Within CCSD(T)//ωB97X-D3(BJ), the gas-phase reaction e + SnO2 → SnO + O⁺ + 2e (remark: not checked against measurements) is found to have a thermochemical threshold energy at 0 K of 15.93 eV.

gaseous V(SH)3 (name: tris(sulfanyl)vanadium) was studied in ωB97X-D3(BJ), where its Hirshfeld charge on the V atom equals 0.33 e, its least positive Hirshfeld charge on one sulfanyl ligand equals -0.12 e, its most positive Hirshfeld charge on one sulfanyl ligand equals -0.10 e, its Hirshfeld spin population on the V atom equals 2.02, its lowest Hirshfeld spin population on one sulfanyl ligand equals -0.02 and its highest Hirshfeld spin population on one sulfanyl ligand equals 0.00.

Within PBE0-D3(BJ), gaseous Lu(NH2)3 is found to have a Lu-N distance (centre to ligand) of 2.108 Å, an intrinsic atomic orbital charge on the central Lu of 1.33 e and a Bader charge on the central Lu of 2.12 e.

Within DFT-r2SCAN, substitutional hydrogen on an oxygen site, H_O, in amorphous indium gallium zinc oxide (In:Ga:Zn = 1:4:1) (charge: -1, H–Ga bond: 1.56 Å, nearest O to H: 2.45 Å) (remark: a learned potential made the glass; this method's wavenumbers just missed their lab check) is found to have a highest harmonic wavenumber of H of 1918 cm-1 and a Bader charge of H of -0.44 e.

Within r2SCAN+rVV10, the reaction [C4H10O3P]* + Mo(CO)6 → [C4H10O3P]Mo(CO)5* + CO at a full inhibitor layer of butylphosphonic acid (bound by BuPO3H2 + OH* → PC4H10O3* + H2O; 5.4 per nm²) on amorphous Al2O3 with 7.2 OH per nm² (1.11 nm² cell) (remark: not checked against measurements; a higher saddle may lie on the way; from a constrained structure, not a true saddle; one patch of a glass that a learned potential made; the constraint may raise the top; the reference layer relaxed to a lower form; the slab has a lower form) is found to have a transition-state energy (relative to the separated reactants) of 1.78 eV and an activation barrier (from the adsorbed state) of 2.25 eV.

Within r2SCAN-D4//ωB97X-D3(BJ), the gas-phase dissociation SnMe3(NCO) → SnMe2(NCO) + CH3 (remark: not checked against measurements) is found to have a bond dissociation energy at 0 K of 2.65 eV.

the dissociation of adsorbed Si3H8 into adsorbed SiH3SiH2 and SiH3 on the Si-terminated TaSi2(10-12) surface was studied in optB88-vdW//rev-vdW-DF2 (remark: not checked against measurements), where its reaction energy (each species adsorbed separately) equals -1.01 eV.

Within rev-vdW-DF2//PBE0-D3(BJ), the gas-phase reaction Si(CH3)3(OC(CF3)(CHC(CF3)(O))) → Hhfac + Si(CH2)(CH3)2 (Hhfac: hexafluoroacetylacetone (enol)) (remark: not checked against measurements) is found to have a reaction enthalpy at 298 K of 267.4 kJ/mol.